Simulation summary

| Formula | Symmetry | System | Functional | Remark | Result |
|---|---|---|---|---|---|
| Mg2In2Se4S | P-3m1 | calculated at 300 K | r²SCAN+rVV10 | - | median speed of heat-carrying phonons along the lowest-κ direction 1.4 km s⁻¹; median lifetime of phonons carrying heat along the worst-conducting direction 45 ps |
| Sr3MgPdO6 | R-3c | - | r²SCAN | - | rms vibrational amplitude of strontium in the c direction at 298 K 0.075 Å; u_rms of Sr perpendicular to c at 298 K 0.072 Å; rms vibrational amplitude of magnesium in the c direction at 298 K 0.069 Å; u_rms of Mg perpendicular to c at 298 K 0.079 Å; rms vibrational amplitude of palladium in the c direction at 298 K 0.052 Å; u_rms of Pd perpendicular to c at 298 K 0.055 Å |
| YRh2Si2 | I4/mmm | - | r²SCAN | - | dν/dP of the highest-wavenumber mode 7.2 cm-1/GPa; Grüneisen parameter γ_i of the highest-wavenumber mode 2.66; lowest Grüneisen parameter among modes from 50 cm-1 upward 1.22; bulk modulus (K) 164 GPa |
| Ag2ZnSnTe2S2 | Fmm2 | mobile electrons | r²SCAN + spin-orbit coupling | The undoped crystal's own electrons and holes change the coefficient by 10 μV/K or more up to 10¹⁹ per cm³ at 300 K, up to 10²⁰ at 600 K and up to 10²⁰ at 900 K, and the second set's often at heavier doping and lower temperature too. Those values, of which some even have their sign reversed, hang on the overlap, and on giving electrons and holes the same relaxation time. r2SCAN can close a real gap. HSE06 gives these bands a gap of 0.24 eV | maximum S²σ/τ at 900 K for abs(S) ≥ 100 μV/K 24 ×10¹⁰ W/(m K² s) |
| LaY5N6 | C2/m | - | r²SCAN | without LO-TO splitting | highest optical phonon frequency at Γ 559 cm⁻¹ |
| Rb2PtSe2 | Immm | - | r²SCAN+rVV10 | - | F_vib(50 K) 20 meV atom⁻¹; F_vib(100 K) 13 meV atom⁻¹; F_vib(200 K) -16 meV atom⁻¹; F_vib(298 K) -55 meV atom⁻¹; F_vib(600 K) -222 meV atom⁻¹; F_vib(1000 K) -503 meV atom⁻¹ |
| Rb3GaO3 | C2/m | - | r²SCAN | without LO-TO splitting | highest optical phonon frequency at Γ 632 cm⁻¹ |
| CuAu-ordered GaAs0.5P0.5 | - | holes in the valence band | r²SCAN + spin-orbit coupling | - | thermopower S with 1e+18 carriers/cm³ at 900 K 649 uV/K; thermopower S with 1e+19 carriers/cm³ at 900 K 452 uV/K; thermopower S with 1e+20 carriers/cm³ at 900 K 263 uV/K; thermopower S with 1e+21 carriers/cm³ at 900 K 110 uV/K |